Simulation summary

Calculations on the gas-phase reaction AlH2(nPr) → AlH3 + propene with ωB97M-V//PBE0-D3(BJ) (remark: not checked against measurements) yield an enthalpy of reaction at 298 K of 111.2 kJ mol⁻¹, a free energy change ΔG for the reaction at 298 K, 1 bar of 71 kJ mol⁻¹, a free energy change ΔG for the reaction at 500 K, 1 bar of 43 kJ mol⁻¹ and a free energy change ΔG for the reaction at 700 K, 1 bar of 15 kJ mol⁻¹. Calculations on the gas-phase ligand exchange RuCp2 + Al(CH3)3 → Ru(CH3)Cp + Al(CH3)2Cp with PW6B95-D3(BJ)//ωB97X-D3(BJ) (remark: not checked against measurements) yield a ΔH_rxn at 298 K of 293.8 kJ mol⁻¹. Calculations on the oxidative addition reaction Ru(CO)3 + HI → RuHI(CO)3 in the gas phase with PBE0-D3(BJ)//ωB97X-D3(BJ) (remark: the same calculation in ωB97M-V missed its lab check on transition metals' reaction enthalpies) yield a ΔH_rxn at 298 K of -238.6 kJ mol⁻¹. With r²SCAN-D4//ωB97X-D3(BJ), we obtain for the gas-phase silylation InCl3 + SiH2Cl2 → In(SiHCl2)Cl2 + HCl (remark: not checked against measurements) a ΔH_rxn at 298 K of 65.9 kJ mol⁻¹. With ωB97M-V//ωB97X-D3(BJ), we obtain for the homogeneous gas reaction in which SiF4 and AlH3 swap ligands to yield SiHF3 and AlH2F (remark: not checked against measurements) a ΔH_rxn at 298 K of -44.6 kJ mol⁻¹, a free enthalpy of reaction ΔrG at 100 °C and 1 bar of -55.1 kJ mol⁻¹, a free enthalpy of reaction ΔrG at 200 °C and 1 bar of -57.7 kJ mol⁻¹, a free enthalpy of reaction ΔrG at 300 °C and 1 bar of -60.3 kJ mol⁻¹ and a free enthalpy of reaction ΔrG at 400 °C and 1 bar of -62.9 kJ mol⁻¹. With optB88-vdW//PBE0-D3(BJ), we obtain for the gas-phase reaction SiI3CH2CHCH2 → CH2CHCH2 + SiI3 (remark: not checked against measurements) an enthalpy of reaction at 298 K of 248.9 kJ mol⁻¹. With r²SCAN+rVV10//PBE0-D3(BJ), we obtain for the gas-phase reaction vtms → Si(CH3)3 + CH2CH (vtms: vinyltrimethylsilane, SiC5H12) (remark: not checked against measurements) an enthalpy of reaction at 298 K of 387.5 kJ mol⁻¹. With PW6B95-D3(BJ)//ωB97X-D3(BJ), we obtain for the gas-phase oxygen transfer Ru(tmm)(CO)2 + N2O → RuO(tmm)(CO)2 + N2 (tmm: trimethylenemethane) (remark: the same calculation in ωB97M-V missed its lab check on transition metals' reaction enthalpies; a species has a lower, rearranged form) a ΔH_rxn at 298 K of -71.5 kJ mol⁻¹. With PBE0-D3(BJ), we obtain for the gas-phase reaction Pb(NEtMe)4 → Pb(NHMe)(NEtMe)3 + C2H4 (remark: not checked against measurements) an enthalpy of reaction at 298 K of 88.2 kJ mol⁻¹ and a reaction entropy at a temperature of 298 K and a pressure of 1 bar of 167 J/(mol K). Calculations on the gas-phase oxidative addition Ru(CO)3 + N2H4 → Ru(NH2)2(CO)3 with PW6B95-D3(BJ)//ωB97X-D3(BJ) (remark: the same calculation in ωB97M-V missed its lab check on transition metals' reaction enthalpies) yield a ΔH_rxn at 298 K of -222.4 kJ mol⁻¹. With r²SCAN-D4//PBE0-D3(BJ), we obtain for the gas-phase reaction SnH3(tBu) → SnH2 + isobutane (remark: not checked against measurements) an enthalpy of reaction at 298 K of 55.0 kJ mol⁻¹. Calculations on Ga(CH3)3 + SiCl2 → Ga(SiCl2CH3)(CH3)2 (insertion, gas phase) with PW6B95-D3(BJ)//ωB97X-D3(BJ) yield a ΔH_rxn at 298 K of -176.0 kJ mol⁻¹.